Calculated properties

Compound  Symmetry  System  Functional  Remark  Result  experiment
Hf3Sn2S7Se3  P3m1  Te at the Se position (Te_Se) (site 1 of 3), 1-in-9 replacement  r2SCAN+D3(BJ)  -  lattice constant a 3.698 Å; lattice constant c 30.24 Å; mean distance from the doped site to its 3 nearest neighbours 2.849 Å; change in volume per atom 1.023 %  -
In3GaAl3P7  R3m  Mg at the In position (Mg_In) (site 1 of 3), 1-in-9 replacement  r2SCAN  -  lattice constant a 3.980 Å; lattice constant c 68.99 Å; mean distance from the doped site to its 4 nearest neighbours 2.489 Å; change in volume per atom -0.511 %  -
BaCaMg  I4mm  Zn at the Mg position (Zn_Mg), 1-in-9 replacement  r2SCAN  -  lattice constant a 4.145 Å; lattice constant c 14.50 Å; mean distance from the doped site to its 12 nearest neighbours 3.718 Å; change in volume per atom -1.636 %  -
Au2Cu3  R-3m  -  r2SCAN  -  lattice constant a 4.887 Å; lattice constant c 10.79 Å; density 13.05 g/cm³; mean distance to the nearest neighbour 2.521 Å; shortest distance between two atoms 2.443 Å  -
Zn6SeTe5  Pmm2  Li at the Zn position (Li_Zn) (site 1 of 4), 1-in-12 replacement  r2SCAN  -  lattice constant a 4.242 Å; lattice constant b 12.88 Å; lattice constant c 6.041 Å; mean distance from the doped site to its 4 nearest neighbours 2.644 Å; change in volume per atom -0.119 %  -
Ir2CoAl3  P4/mmm  -  r2SCAN  -  lattice constant a 2.952 Å; lattice constant c 8.789 Å  -
Sc8Sn4S15N  I4/mmm  -  PBEsol  -  lattice constant a 10.35 Å; lattice constant c 10.45 Å  -
Zn5S2Te3  I-4m2  Ga at the Zn position (Ga_Zn) (next to 4 S), 1-in-15 replacement  r2SCAN  -  lattice constant a 4.173 Å; lattice constant c 28.75 Å; mean distance from the doped site to its 4 nearest neighbours 2.525 Å; change in volume per atom 1.372 %  -
Ga2Se5  I4/m  Si at the Ga position (Si_Ga), 1-in-8 replacement  r2SCAN  -  lattice constant a 7.483 Å; lattice constant c 6.390 Å; mean distance from the doped site to its 4 nearest neighbours 2.305 Å; change in volume per atom 0.843 %  -
InGaZnO4  R3m  -  r2SCAN  -  lattice constant a 3.319 Å; lattice constant c 25.81 Å; density 6.351 g/cm³; mean distance to the nearest neighbour 1.986 Å; shortest distance between two atoms 1.916 Å  InGaZnO4 (R-3m): density 6.1 g/cm³ (single crystal, epitaxial film, X-ray reflectivity)
Mg2Zn4S5Te  P3  Al at the Mg position (Al_Mg) (4-fold site), 1-in-6 replacement  r2SCAN  -  lattice constant a 6.884 Å; lattice constant c 6.421 Å; mean distance from the doped site to its 4 nearest neighbours 2.307 Å; change in volume per atom 0.008 %  -
Hg3STe2  I-4m2  N at the S position (N_S), 1-in-5 replacement  PBEsol  -  lattice constant a 4.391 Å; lattice constant c 18.99 Å; mean distance from the doped site to its 4 nearest neighbours 2.197 Å; change in volume per atom -3.026 %  -
Cd3HgS2Te2  R3m  I substituting for S (next to 4 Cd), 1 in 8  r2SCAN  -  lattice constant a 4.460 Å; lattice constant c 43.56 Å; mean distance from the doped site to its 4 nearest neighbours 3.064 Å; change in volume per atom 3.611 %  -
Ca8N4Se  I-4m2  -  r2SCAN  -  lattice constant a 7.505 Å; lattice constant c 10.62 Å  -
CsScS2  R3m  Sb substituting for S (site 2 of 2), 1 in 14  r2SCAN  -  lattice constant a 3.896 Å; lattice constant c 24.43 Å; mean distance from the doped site to its 3 nearest neighbours 2.949 Å; change in volume per atom 2.903 %  -
Sr2FeGa3  P63/mmc  Mn at the Fe position (Mn_Fe), 1-in-6 replacement  PBEsol  not the ground state  lattice constant a 5.878 Å; lattice constant c 8.492 Å; mean distance from the doped site to its 6 nearest neighbours 2.657 Å; change in volume per atom 0.496 %  -
SrIn4Ga3  P4/mmm  Li substituting for Ga (5-fold site), 1 in 12  r2SCAN  -  lattice constant a 4.864 Å; lattice constant c 8.397 Å; mean distance from the doped site to its nearest neighbour 2.424 Å; change in volume per atom -0.874 %  -
ScHfIrCo  F-43m  -  PBEsol  -  lattice constant a 6.325 Å; density 12.46 g/cm³; mean distance to the nearest neighbour 2.739 Å; mean distance from Hf to its 8 nearest neighbours 2.739 Å  -
Cs4TlBi3  Pmm2  -  r2SCAN  -  lattice constant a 4.853 Å; lattice constant b 6.068 Å; lattice constant c 14.14 Å  -
Fe3Pt2Pd  P2/m  -  PBEsol  -  lattice constant a 4.577 Å; lattice constant b 2.678 Å; lattice constant c 6.522 Å; density 13.80 g/cm³; mean distance to the nearest neighbour 2.633 Å; β of the conventional cell 91.19 °  -
Pt3Ag4  R3  Au at the Ag position (Au_Ag) (site 1 of 2), 1-in-16 replacement  r2SCAN  -  lattice constant a 7.521 Å; lattice constant c 6.977 Å; mean distance from the doped site to its 12 nearest neighbours 2.854 Å; change in volume per atom 0.070 %  -
InGaSe2  P3m1  -  r2SCAN+D3(BJ)  -  lattice constant a 3.880 Å; lattice constant c 16.53 Å; density 5.277 g/cm³; mean distance to the nearest neighbour 2.555 Å; mean spacing of the layers 8.264 Å  -
YNi3Zn2  Cmmm  -  r2SCAN  -  lattice constant a 5.042 Å; lattice constant b 8.488 Å; lattice constant c 4.020 Å  -
YSi3  I4/mmm  Ca at the Y position (Ca_Y) (17-fold site), 1-in-8 replacement  r2SCAN  -  lattice constant a 7.222 Å; lattice constant c 10.89 Å; mean distance from the doped site to its 17 nearest neighbours 3.302 Å; change in volume per atom 0.567 %  -